DFT results

isolated neutral Cs–La diatomic system, lowest electronic state found, head-on collision, by centre-of-mass energy
functional: scalar-relativistic LDA
remark: not checked against measurements
minimum interatomic separation R_min in a collision at 1000 eV: 0.749 Å
minimum interatomic separation R_min in a collision at 3000 eV: 0.537 Å

beta-Si3N4 (space group P63/m), N on Si's site, net spin 1 μB at charge 0 and 0 μB at charge -1, in a metastable form at charge 0
functional: HSE06 + one-dimensional multiphonon theory
remark: from an extrapolated curve; other routes probably dominate; such values missed their lab check badly, and real capture can be far faster
direct multiphonon-emission cross section for valence-band hole capture at 300 K, q = -1: 3e-15 cm²
direct multiphonon-emission cross section for valence-band hole capture at 150 K, q = -1: 5.4e-15 cm²
direct multiphonon-emission cross section for valence-band hole capture at 450 K, q = -1: 2.7e-15 cm²
nonradiative hole capture coefficient at 300 K, direct multiphonon emission, for a centre initially in charge state -1: 3.5e-08 cm³/s
thermal activation energy of σ_p near 300 K, hole capture by the defect in charge state -1: -0.01 eV

N-doped amorphous Ga-Zn-O (one N_O, Ga:Zn = 1:1), at an O site originally bonded to Ga at 1.84 Å, Ga at 1.86 Å, Zn at 1.94 Å
functional: DD-PBE0
remark: a learned potential made the glass; not checked against measurements, and a related check on crystals missed; a single hole may be bound too weakly; one site in one model
effective two-electron correlation energy (U_eff): 0.74 eV

Ni2Al3 (space group No. 164), stoichiometric crystal
functional: r2SCAN + transition-state theory with r2SCAN vibrations
remark: this method missed its lab check on diffusion in compounds; leaves out a mechanism that could be faster; a lower path may exist
in-plane (basal) diffusion activation energy Q of Al at 300 °C (net atomic transport, not tracer): 3.63 eV
common logarithm of the basal-plane net-transport diffusivity (not the tracer value) of aluminum in cm²/s at 100 °C: -50.1
common logarithm of the basal-plane net-transport diffusivity (not the tracer value) of aluminum in cm²/s at 300 °C: -33.1
common logarithm of the basal-plane net-transport diffusivity (not the tracer value) of aluminum in cm²/s at 400 °C: -28.3
D_0 of Al for net transport (not tracer), ⟂ c: 0.07 cm²/s
activation volume for net-transport (non-tracer) diffusion of Al in the basal plane: 0.52 atomic volumes

gas-phase reaction [Sc(NH2)3]2 → 2 Sc(NH2)3
functional: ωB97M-V//PBE0-D3(BJ)
remark: not checked against measurements; unsure, as CCSD(T) disagrees
enthalpy of dissociation at 298 K: 249.4 kJ/mol
Gibbs free energy of reaction at 298 K and 1 bar: 204 kJ/mol
Gibbs free energy of reaction at 500 K and 1 bar: 169 kJ/mol
Gibbs free energy of reaction at 700 K and 1 bar: 134 kJ/mol

amorphous In-Ga-Zn oxide (In:Ga:Zn = 2:1:1), In atom (bonded to 5 O at 2.11 to 2.19 Å), defect-free, quenched sample 3
functional: LAK on r2SCAN geometries
remark: such values missed their lab check, which had only other elements; a learned potential made the glass
¹¹⁵In NMR quadrupolar coupling parameter C_Q: 259 MHz

InGaZnO4 in a low-density amorphous state at 4.75 g/cm³, O atom (neighbours Ga at 1.87 Å (which has 4 O), In at 2.09 Å (5 O), In at 2.21 Å (5 O), In at 2.54 Å (4 O); 2.4 Å from the defect) at an O vacancy (charge 0; the missing O was bonded to 2 In and 1 Ga; nearest metals Ga at 1.9 Å, In at 1.9 Å, In at 2.4 Å, Zn at 3.3 Å and Zn at 3.4 Å)
functional: LAK on r2SCAN geometries
remark: such values missed their lab check; a learned potential made the glass; the structure isn't a minimum in HSE06
¹⁷O quadrupolar coupling constant C_Q: 3.37 MHz
quadrupole asymmetry parameter η: 0.30

the reaction MoO(EtCp)* → Mo(EtCp)* + O* on Mo(110)
functional: optB88-vdW//rev-vdW-DF2
remark: the same calculation in rev-vdW-DF2 missed its lab check
reaction barrier measured from the adsorbed reactant: 0.67 eV